{"compound": "Ta3Ru", "space_group": "Pm-3n", "system": "neutral Ta vacancy, 32-atom cell", "method": "HSE06 hybrid DFT", "D(E) averaged from about 0.4 eV below to about 0.4 eV above EF [states/eV per atom]": 0.530}
{"compound": "ZrPo", "space_group": "P63/mmc", "system": "(10-10) facet, thickness t = 9.8 Å", "method": "HSE06 hybrid DFT", "remark": "doubtful: it includes the strain energy of another functional's geometry", "γ_surf [J m⁻²]": 0.58}
{"compound": "PdRh3", "space_group": "I4/mmm", "method": "TASK", "D(E) averaged from about 0.2 eV below to about 0.2 eV above EF [states/eV per atom]": 1.463, "mean Fermi velocity ⟨vF⟩ [10⁵ m/s]": 3.645}
{"compound": "Zr2Ta3Ge4", "space_group": "P21/c", "system": "(010) surface, 13.9 Å film", "method": "HSEsol", "computed band gap [eV]": 0.00}
{"compound": "AuPt2Ba6", "space_group": "P-31m", "system": "neutral Au-on-Pt antisite defect, supercell size: 27 atoms", "method": "SG4", "D(E) averaged from about 0.4 eV below to about 0.4 eV above EF [states/eV per atom]": 0.709}
{"compound": "Sc4AsSb2Bi", "space_group": "P2/m", "system": "neutral As-on-Bi antisite, 32-atom cell, from the pure elements", "method": "WC", "remark": "doubtful: it includes the strain energy of another functional's geometry", "energy of formation [eV]": -1.35}
{"compound": "ordered TiPtGe0.6Si0.4", "space_group": "Cm", "system": "Ga at the Si position (site 2 of 2), sublattice concentration 1/6", "method": "r2SCAN meta-GGA", "length of lattice vector a [angstrom]": 7.252, "unit cell dimension b [angstrom]": 4.190, "unit-cell edge length c [angstrom]": 17.27, "average distance from the dopant site to its 4 nearest neighbors [angstrom]": 2.609, "relative change in mean atomic volume [%]": 0.397}
{"compound": "Mg3Ca", "space_group": "P63/mmc", "system": "(10-11) facet, thickness t = 11.8 Å", "method": "DFT (PBEsol)", "vacuum work function [eV]": 3.49}
{"compound": "CoMn2Cr", "space_group": "Fm-3m", "system": "Zn at the Co position, sublattice concentration 1/8", "method": "DFT (PBEsol)", "remark": "doubtful", "substitution energy E_sub [eV]": 0.45}
{"compound": "ordered Sn0.4375Si0.5625", "space_group": "Cm", "system": "neutral Sn-on-Si antisite defect (site 2 of 9), 48-atom simulation cell, Si-rich chemical potentials", "method": "DFT (PBEsol)", "energy of formation [eV]": -0.30}
{"compound": "GaAl4As2Sb3", "space_group": "Cm", "system": "(010) surface, 4.2 Å film", "method": "r2SCAN meta-GGA", "E_vac − E_CBM [eV]": 3.67}
{"compound": "Fe2SrPAs", "space_group": "I4mm", "system": "Ga at the As position, sublattice concentration 1/5", "method": "r2SCAN meta-GGA", "length of lattice vector a [angstrom]": 3.880, "unit-cell edge length c [angstrom]": 11.31, "average distance from the dopant site to its 4 nearest neighbors [angstrom]": 2.341, "relative change in mean atomic volume [%]": -0.570}
{"compound": "InSc2S", "space_group": "R3m", "method": "r2SCAN meta-GGA", "average volume per atom [Å^3/atom]": 21.0}
{"compound": "AlBa2Te4", "space_group": "P21/m", "method": "r2SCAN+D3(BJ)", "remark": "doubtful", "D(E) averaged from about 0.4 eV below to about 0.4 eV above EF [states/eV per atom]": 0.033}
{"compound": "Ir3Mo", "space_group": "P63/mmc", "system": "Co at the Mo position, dopant: Co, 16.7%", "method": "r2SCAN meta-GGA", "D(E) averaged from about 0.4 eV below to about 0.4 eV above EF [states/eV per atom]": 0.588, "spin polarization near the Fermi level [%]": -9.44, "total spin magnetic moment of the cell [Bohr magnetons]": 3.374, "largest local spin magnetic moment μ_spin [Bohr magnetons]": 2.283}
{"compound": "Mg2PbMnO6", "space_group": "R3", "method": "PBEsol+U", "largest local spin magnetic moment μ_spin [Bohr magnetons]": 2.815}
{"compound": "Ga2PdIrLa", "space_group": "P4/nmm", "method": "r2SCAN+SOC", "ΔEf [eV/atom]": -0.84}
{"compound": "NbAuS3", "space_group": "Cmcm", "system": "neutral vacancy on the Au sublattice, 30-atom simulation cell, with respect to the elemental phases", "method": "r2SCAN meta-GGA", "energy of formation [eV]": 0.51}
{"compound": "Ni8B3C", "space_group": "P422", "method": "DFT (PBEsol)", "remark": "doubtful: the cell and its end members may not have kept one structure", "mixing energy relative to Ni2B and Ni2C in the I4/mcm structure [meV per atom]": -2.410}
{"compound": "LiFeSnPbO6", "space_group": "R3", "method": "HSE06 hybrid DFT", "remark": "doubtful: the run may have ended in a false, metastable or unconverged electronic or spin state", "computed band gap [eV]": 0.00}
{"compound": "AgPd5Y2", "space_group": "I4/mmm", "system": "neutral Y-on-Ag antisite defect, 32-atom simulation cell, with respect to the elemental phases", "method": "HSE06 hybrid DFT", "remark": "doubtful: it includes the strain energy of another functional's geometry", "energy of formation [eV]": 1.40}
{"compound": "Zn4PdY", "space_group": "F-43m", "system": "Ta at the Y position, sublattice concentration 1/4", "method": "r2SCAN meta-GGA", "length of lattice vector a [angstrom]": 7.223, "average distance from the dopant site to its 16 nearest neighbors [angstrom]": 2.964, "relative change in mean atomic volume [%]": -2.791}
{"compound": "AlSc3O", "space_group": "Pm-3m", "system": "Ge at the Al position, sublattice concentration 1/8", "method": "r2SCAN meta-GGA", "substitution energy E_sub [eV]": -0.25}
{"compound": "CuPd6AuSn4", "space_group": "P-3m1", "method": "r2SCAN meta-GGA", "computed band gap [eV]": 0.00}